First-principles data

At the r2SCAN+rVV10 with HSE06 band edges level, magnesium at the aluminum position in Al4Sb3As (No. 215) (chemically ordered alloy, growth conditions giving the lowest formation energy, Δμ(Mg) = -0.82 eV, Δμ(Al) = -0.48 eV with respect to elemental Mg and Al) (remark: not checked against measurements) shows a formation energy at the VBM for charge state 0 of 1.07 eV, a formation energy at the VBM for charge state -1 of 1.19 eV and a defect formation energy E^f for a mid-gap Fermi level of 0.47 eV.

At the r2SCAN+rVV10 with HSE06 band edges level, molybdenum at the cadmium position in zinc-blende cadmium(II) telluride (No. 216) (at the chemical-potential limit giving the lowest formation energy, Δμ(Mo) = 0 eV, Δμ(Cd) = -0.52 eV (elemental references)) (remark: not checked against measurements) shows a formation energy at the VBM for charge state +2 of 1.13 eV, a formation energy at the VBM for charge state +1 of 1.68 eV and a formation energy at the VBM for charge state -1 of 5.08 eV.

At the r2SCAN with HSE06 band edges level, a cobalt interstitial in rhombohedral barium metatitanate (dopant-favourable growth limit, μ_Co − μ_Co(elemental) = 0 eV) (remark: a lower state may be missing; not checked against measurements) shows a formation energy at the VBM for charge state +5 of -4.20 eV, a formation energy at the VBM for charge state +4 of -4.62 eV, a formation energy at the VBM for charge state +3 of -3.84 eV, a formation energy at the VBM for charge state +2 of -1.96 eV, a formation energy at the VBM for charge state +1 of 0.93 eV and a formation energy at the VBM for charge state -1 of 8.39 eV.

At the r2SCAN with HSE06 band edges level, rhodium at the aluminum position in InAlP2 (No. 115) (at the chemical-potential limit giving the lowest formation energy, Δμ(Rh) = -1.3 eV, Δμ(Al) = -1.03 eV (elemental references)) (remark: a lower state may be missing; not checked against measurements) shows a formation energy at the VBM for charge state +1 of 1.85 eV, a formation energy at the VBM for charge state 0 of 2.45 eV and a defect formation energy E^f for a mid-gap Fermi level of 2.45 eV.

According to r2SCAN with HSE06 band edges, Co on Al's site in InAl3As4 (P-43m) (an ordered alloy, in the growth that favours it most, with chemical potentials relative to the elements of -0.17 eV for Co and -0.91 eV for Al) (remark: not checked against measurements) has a formation energy at the VBM for charge state +2 of 1.74 eV, a formation energy at the VBM for charge state +1 of 1.33 eV, a formation energy at the VBM for charge state 0 of 1.57 eV, a formation energy at the VBM for charge state -1 of 2.11 eV, a formation energy at the VBM for charge state -2 of 4.20 eV and a defect formation energy E^f for a mid-gap Fermi level of 1.03 eV.

According to r2SCAN+rVV10 with HSE06 band edges, a gold interstitial in diarsenic triselenide (As2Se3) (No. 12) (dopant-favourable growth limit, μ_Au − μ_Au(elemental) = -0.06 eV) (remark: a lower state may be missing; not checked against measurements) has a formation energy at the VBM for charge state +3 of 0.67 eV, a formation energy at the VBM for charge state +1 of 0.63 eV, a formation energy at the VBM for charge state 0 of 1.48 eV, a formation energy at the VBM for charge state -1 of 1.86 eV and a defect formation energy E^f for a mid-gap Fermi level of 1.16 eV.

At the r2SCAN+rVV10 with HSE06 band edges level, tellurium at the selenium position in Ge4Se3S (No. 2) (ordered alloy phase, Wyckoff 2i, CN = 3 (Ge), d_avg = 2.56 Å, growth giving the lowest defect E_f, element-referenced chemical potentials Te: -0.13 eV, Se: -0.48 eV) (remark: not checked against measurements) shows a formation energy at the VBM for charge state 0 of 0.21 eV and a defect formation energy E^f for a mid-gap Fermi level of 0.21 eV.

According to r2SCAN with HSE06 band edges, a palladium interstitial in zinc-blende gallium monophosphide (dopant-favourable growth limit, μ_Pd − μ_Pd(elemental) = -0.68 eV) (remark: a lower state may be missing; the defect may not keep this charge in a larger cell; not checked against measurements) has a formation energy at the VBM for charge state +2 of 2.25 eV.

At the r2SCAN with HSE06 band edges level, a tantalum interstitial in ScAl7N8 (No. 8) (ordered phase of the alloy, optimal growth conditions for incorporation, Ta chemical potential -0.43 eV relative to its elemental reference) (remark: a lower state may be missing; not converged with the cell's size; the host itself is unstable; the chemical potentials are unsure; not checked against measurements) shows a formation energy at the VBM for charge state 0 of 9.59 eV.

According to r2SCAN+rVV10 with HSE06 band edges + a hydrogenic model with r2SCAN's band mass, aluminum at the magnesium position in MgZnSe2 (No. 115) (chemically ordered alloy, growth conditions giving the lowest formation energy, Δμ(Al) = -0.1 eV, Δμ(Mg) = -1.29 eV with respect to elemental Al and Mg) (remark: not checked against measurements) has a formation energy at the VBM for charge state 0 of 0.91 eV.

According to r2SCAN+rVV10 with HSE06 band edges, copper at the lead position in B1 lead monosulfide (at the chemical-potential limit giving the lowest formation energy, Δμ(Cu) = -0.21 eV, Δμ(Pb) = -0.97 eV (elemental references)) (remark: not checked against measurements) has a formation energy at the VBM for charge state -1 of 0.88 eV and a defect formation energy E^f for a mid-gap Fermi level of 0.48 eV.

According to HSE06, tin at the selenium position in rock-salt lead monoselenide (No. 225) (using elemental reference phases for the atomic chemical potentials) (remark: not checked against measurements) has a formation energy at the VBM for charge state +4 of 1.69 eV.

According to r2SCAN+rVV10 with HSE06 band edges, Br on As's site in In3AlAs4 (P-43m) (an ordered alloy, in the growth that favours it most, with chemical potentials relative to the elements of -1.55 eV for Br and -0.72 eV for As) (remark: not checked against measurements) has a formation energy at the VBM for charge state +2 of -0.08 eV and a defect formation energy E^f for a mid-gap Fermi level of 0.96 eV.

According to r2SCAN with HSE06 band edges, interstitial Pt in rhombohedral YOF (R-3m) (in the growth that favours it most, with chemical potentials relative to the elements of 0 eV for Pt) (remark: a lower state may be missing; an unsure finite-size correction; not checked against measurements) has a formation energy at the VBM for charge state +4 of -3.67 eV and a formation energy at the VBM for charge state +3 of -1.99 eV.

According to r2SCAN with HSE06 band edges, Sb on Se's site in MgZn7Se8 (F-43m) (an ordered alloy, on the 16e site with 4 Zn neighbours at a mean 2.47 Å, in the growth that favours it most, with chemical potentials relative to the elements of -0.15 eV for Sb and -1.7 eV for Se) (remark: not checked against measurements) has a formation energy at the VBM for charge state +2 of 0.69 eV, a formation energy at the VBM for charge state +1 of 0.65 eV, a formation energy at the VBM for charge state 0 of 1.12 eV, a formation energy at the VBM for charge state -1 of 2.29 eV and a defect formation energy E^f for a mid-gap Fermi level of 1.05 eV.

At the HSE06 level, As on O's site in monoclinic ZrO2 (P21/c) (on the 4e site with 3 Zr + 1 O neighbours at a mean 2.21 Å, with the pure elements as reservoirs) (remark: an unsure finite-size correction; not checked against measurements) shows a formation energy at the VBM for charge state +7 of -7.46 eV.

According to r2SCAN with HSE06 band edges, barium at the gallium position in Ga3AlP4 (No. 215) (chemically ordered alloy, growth conditions giving the lowest formation energy, Δμ(Ba) = -2.41 eV, Δμ(Ga) = -0.74 eV with respect to elemental Ba and Ga) (remark: not converged with the cell's size; not checked against measurements) has a formation energy at the VBM for charge state +2 of 3.88 eV, a formation energy at the VBM for charge state +1 of 3.69 eV, a formation energy at the VBM for charge state 0 of 4.03 eV, a formation energy at the VBM for charge state -1 of 5.12 eV and a defect formation energy E^f for a mid-gap Fermi level of 3.98 eV.

According to r2SCAN with HSE06 band edges, copper at the lanthanum position in A-lanthanum sesquioxide (at the chemical-potential limit giving the lowest formation energy, Δμ(Cu) = -0.62 eV, Δμ(La) = -7.53 eV (elemental references)) (remark: a lower state may be missing; an unsure finite-size correction; not checked against measurements) has a formation energy at the VBM for charge state -4 of 16.09 eV.

At the HSE06 level, boron at the nitrogen position in InAl7N8 (No. 8) (chemically ordered alloy, 2a site, 4 Al neighbors, mean bond length 1.94 Å, elemental reservoirs) (remark: an unsure finite-size correction; not checked against measurements) shows a formation energy at the VBM for charge state +6 of 0.00 eV.

At the r2SCAN with HSE06 band edges level, bromine at the arsenic position in CuAu-ordered GaAlAs2 (chemically ordered alloy, growth conditions giving the lowest formation energy, Δμ(Br) = -1.56 eV, Δμ(As) = -0.9 eV with respect to elemental Br and As) (remark: not checked against measurements) shows a formation energy at the VBM for charge state +2 of 0.14 eV, a formation energy at the VBM for charge state +1 of 1.54 eV, a formation energy at the VBM for charge state 0 of 2.94 eV, a formation energy at the VBM for charge state -1 of 4.90 eV, a formation energy at the VBM for charge state -2 of 6.82 eV and a defect formation energy E^f for a mid-gap Fermi level of 1.98 eV.

At the r2SCAN with HSE06 band edges level, cobalt at the aluminum position in GaAl3P4 (No. 215) (chemically ordered alloy, growth conditions giving the lowest formation energy, Δμ(Co) = -0.53 eV, Δμ(Al) = -0.98 eV with respect to elemental Co and Al) (remark: not checked against measurements) shows a formation energy at the VBM for charge state +2 of 1.62 eV, a formation energy at the VBM for charge state +1 of 1.58 eV, a formation energy at the VBM for charge state 0 of 2.01 eV, a formation energy at the VBM for charge state -1 of 2.73 eV, a formation energy at the VBM for charge state -2 of 5.24 eV and a defect formation energy E^f for a mid-gap Fermi level of 1.58 eV.

According to HSE06, ruthenium at the silicon position in zircon-type hafnium(IV) silicate (using elemental reference phases for the atomic chemical potentials) (remark: a hybrid suits this metal reservoir poorly; not checked against measurements) has a formation energy at the VBM for charge state -3 of 23.45 eV and a formation energy at the VBM for charge state -4 of 29.69 eV.

According to HSE06, antimony at the magnesium position in MgZn3Se4 (No. 215) (ordered structure, atoms exchanged with the bulk elements) (remark: not checked against measurements) has a formation energy at the VBM for charge state -1 of 7.12 eV.

According to r2SCAN+rVV10 with HSE06 band edges, interstitial Mo in Mg3CdTe4 (P-43m) (an ordered alloy, in the growth that favours it most, with chemical potentials relative to the elements of 0 eV for Mo) (remark: a lower state may be missing; an unsure finite-size correction; not checked against measurements) has a formation energy at the VBM for charge state +4 of 1.46 eV and a formation energy at the VBM for charge state +3 of 0.76 eV.

According to r2SCAN with HSE06 band edges, nickel at the aluminum position in magnesium aluminium oxide spinel (No. 227) (at the chemical-potential limit giving the lowest formation energy, Δμ(Ni) = -1.34 eV, Δμ(Al) = -6.75 eV (elemental references)) (remark: not checked against measurements) has a formation energy at the VBM for charge state +1 of -1.92 eV, a formation energy at the VBM for charge state 0 of 0.40 eV, a formation energy at the VBM for charge state -1 of 3.49 eV and a formation energy at the VBM for charge state -2 of 10.74 eV.

According to r2SCAN with HSE06 band edges, Y on Dy's site in Dy2O3 (Ia-3) (on the 8a site with 6 O neighbours at a mean 2.28 Å, in the growth that favours it most, with chemical potentials relative to the elements of -0.22 eV for Y and 0 eV for Dy) (remark: the guest's 4f shell is frozen; not checked against measurements) has a formation energy at the VBM for charge state 0 of 0.00 eV and a defect formation energy E^f for a mid-gap Fermi level of 0.00 eV.

According to HSE06, a tungsten interstitial in hafnium zirconate (HfZrO4) (No. 2) (ordered structure, atoms exchanged with the bulk elements) (remark: a lower state may be missing; a hybrid suits this metal reservoir poorly; not checked against measurements) has a formation energy at the VBM for charge state -2 of 17.05 eV.

According to r2SCAN with HSE06 band edges, Ir on In's site in wurtzite InN (P63mc) (with chemical potentials relative to the elements of -1.17 eV for Ir and 0 eV for In) (remark: an unsure finite-size correction; the defect may not keep this charge in a larger cell; not checked against measurements) has a formation energy at the VBM for charge state +4 of 2.41 eV.

According to r2SCAN with HSE06 band edges, a nickel interstitial in MgZnO2 (No. 26) (ordered phase of the alloy, optimal growth conditions for incorporation, Ni chemical potential 0 eV relative to its elemental reference) (remark: a lower state may be missing; not checked against measurements) has a formation energy at the VBM for charge state +1 of 0.45 eV and a formation energy at the VBM for charge state 0 of 3.41 eV.

According to r2SCAN+rVV10 with HSE06 band edges, gold at the antimony position in orthorhombic diantimony triselenide (No. 62) (at the 4c position, 6 × Se at ⟨d⟩ = 2.95 Å, under the growth limit most favourable to the dopant (Δμ_Au = -0.17 eV, Δμ_Sb = -0.71 eV, zero = pure element)) (remark: not checked against measurements) has a formation energy at the VBM for charge state +4 of 0.11 eV, a formation energy at the VBM for charge state +3 of 0.57 eV, a formation energy at the VBM for charge state +2 of 0.47 eV, a formation energy at the VBM for charge state +1 of 1.04 eV, a formation energy at the VBM for charge state 0 of 0.70 eV and a formation energy at the VBM for charge state -1 of 1.36 eV.

According to r2SCAN+rVV10 with HSE06 band edges, tellurium at the selenium position in rhombohedral dibismuth triselenide (No. 166) (at the 6c position, 3 × Bi at ⟨d⟩ = 2.85 Å, under the growth limit most favourable to the dopant (Δμ_Te = -0.49 eV, Δμ_Se = -0.73 eV, zero = pure element)) (remark: not checked against measurements) has a formation energy at the VBM for charge state +2 of 0.63 eV, a formation energy at the VBM for charge state 0 of 0.06 eV and a defect formation energy E^f for a mid-gap Fermi level of 0.06 eV.

According to r2SCAN with HSE06 band edges, phosphorus at the selenium position in Zn4SeS3 (No. 215) (chemically ordered alloy, growth conditions giving the lowest formation energy, Δμ(P) = -0.4 eV, Δμ(Se) = -1.5 eV with respect to elemental P and Se) (remark: not checked against measurements) has a formation energy at the VBM for charge state +3 of 1.41 eV, a formation energy at the VBM for charge state +2 of 1.12 eV, a formation energy at the VBM for charge state +1 of 1.08 eV, a formation energy at the VBM for charge state -1 of 2.02 eV and a defect formation energy E^f for a mid-gap Fermi level of 0.50 eV.